DFT results

unmodified iridium (111), ordered monolayer of the phosphonic acid C11H25O3P (R-PO(OH)2 → RPO3H* + ½ H2, R = undecyl), Γ = 4.49 molecules nm⁻², 2/cell; r2SCAN+rVV10 on rev-vdW-DF2 geometries (remark: not checked against measurements); WF of the uncoated surface: 5.64 eV